Calculated properties

β-Si3N4(0001) with 6.0 NH2 and 6.0 NH per nm², band of the rock of CH3 bonded to N (mixed with the antisymmetric N-C stretch of CH3 bonded to N; the 2nd highest in wavenumber of 4 such; 3 modes per cell) at the reacting site after the step N-H* + HfCp(NMe2)3 → N-Hf(C5H5)(NMe2)2* + HNMe2, 1.5 nm² cell by r²SCAN+rVV10 (remark: such values missed their lab check in r2SCAN+rVV10; the product may have lower forms) → intensity-weighted mean harmonic frequency 1151 1/cm, harmonic wavenumber with deuterium substituted for hydrogen 985 1/cm
α-cristobalite SiO2(101) surface with 4.9 single silanol groups per nm², band of the Si-Cl stretch of Cl bonded to Si (mixed with the skeletal bend at Si bonded to two C, Cl and O; one mode per cell) at the reacting site after the step O-H* + SiMe3Cl → O-SiMe2Cl* + CH4, 1.6 nm² surface cell by rev-vdW-DF2 (remark: such values missed their lab check in r2SCAN+rVV10; the product may have lower forms) → vibrational frequency in the harmonic approximation 439 1/cm
diamond cubic Si, H_i–H_i pair, charge 0, nearly D2d symmetry, local vibrational mode: the 3rd highest of 4, mainly a rattling of the whole H2 molecule by r²SCAN → vibrational frequency in the harmonic approximation 722 1/cm, harmonic frequency calculated in the 64-atom host supercell with one k-point 739 1/cm
orthorhombic HfO2 [#29], H_i–F_O pair, charge 0, at a 3-fold site of O, C1 symmetry, local vibrational mode: the 2nd highest of 3 by r²SCAN → vibrational frequency in the harmonic approximation 1250 1/cm, harmonic vibrational frequency of the deuterated defect (H → D) 911 1/cm
pristine Ru(0001), band of the symmetric Ru-C stretch of CH3 bonded to three Ru (mixed with the skeletal bend at Ru bonded to C and 9 Ru; one mode per cell) at the reacting site before the step Me* + H* → CH4 (earlier: CH4 dissociates at a bond to H), 1.0 nm² surface cell by r²SCAN+rVV10 (remark: such values missed their lab check in r2SCAN+rVV10) → vibrational frequency in the harmonic approximation 385 1/cm, harmonic wavenumber with deuterium substituted for hydrogen 365 1/cm
gaseous Sn(NH2), name: amidotin by ωB97X-D3(BJ) → ω_1 (harmonic, 6 modes in ascending order) 404 1/cm, ω_2 (harmonic, 6 modes in ascending order) 625 1/cm, ω_3 (harmonic, 6 modes in ascending order) 636 1/cm, ω_4 (harmonic, 6 modes in ascending order) 1565 1/cm, ω_5 (harmonic, 6 modes in ascending order) 3584 1/cm, ω_6 (harmonic, 6 modes in ascending order) 3686 1/cm
monoclinic HfZrO4 [#7], H_i–F_O pair, polar orthorhombic phase, Hf and Zr in alternate (001) planes, charge -2, at a 3-fold site of O, C1 symmetry, local vibrational mode: the 3rd highest of 3 by HSE06 at r²SCAN's lattice → harmonic frequency calculated in the 96-atom host supercell with one k-point 872 1/cm
Ge(100)-2×1 saturated with one OH and one H per dimer (OH groups aligned on one side of the row), band of the bend of OH bonded to Ge (3 modes per cell) at the reacting site before the step O-H* + Hf(NEtMe)4 → O-Hf(NEtMe)3* + HNEtMe, 1.3 nm² surface cell by r²SCAN+rVV10 → intensity-weighted mean harmonic frequency 942 1/cm, harmonic wavenumber with deuterium substituted for hydrogen 698 1/cm
hydroxylated α-Al2O3(0001), with 15.3 bridging OH per nm², band of the O-H stretch of hydrogen-bonded OH bonded to two Al (one mode per cell) at the reacting site after the step O-H* + MoOCl4 → O-MoOCl3* + HCl, 1.4 nm² cell by r²SCAN+rVV10 (remark: such values missed their lab check in r2SCAN+rVV10; the product may have lower forms) → vibrational frequency in the harmonic approximation 3725 1/cm, harmonic wavenumber with deuterium substituted for hydrogen 2712 1/cm
gaseous ZrH2Cl⁺, singlet, cation of: chlorodihydridozirconium by ωB97X-D3(BJ) → ω_1 (harmonic, 6 modes in ascending order) 385 1/cm, ω_2 (harmonic, 6 modes in ascending order) 427 1/cm, ω_3 (harmonic, 6 modes in ascending order) 489 1/cm, ω_4 (harmonic, 6 modes in ascending order) 560 1/cm, ω_5 (harmonic, 6 modes in ascending order) 1855 1/cm, ω_6 (harmonic, 6 modes in ascending order) 1877 1/cm
GaN(0001) covered by 3/4 ML OH + 1/4 ML H2O at Ga atop sites, band of the Ga-O stretch of OH2 bonded to Ga (mixed with the torsion of OH bonded to Ga; 3 modes per cell), 1.0 nm² surface cell by r²SCAN+rVV10 (remark: the slab has an unscreened polarization field) → intensity-weighted mean harmonic frequency 479 1/cm, harmonic wavenumber with deuterium substituted for hydrogen 470 1/cm
zinc-blende SiGe [F-43m], interstitial H next to interstitial H, an ordered alloy, charge 0, C2v symmetry, local vibrational mode: the 2nd highest of 4, mainly a rattling of the whole H2 molecule by HSE06 at r²SCAN's lattice → harmonic frequency calculated in the 64-atom host supercell with one k-point 735 1/cm